Simulation summary

BaSb2Cl12 [P1] by r2SCAN+rVV10 -> mean Bader charge (Ba) 1.65 e, mean Bader charge (Sb) 2.35 e, mean Bader charge (Cl) -0.53 e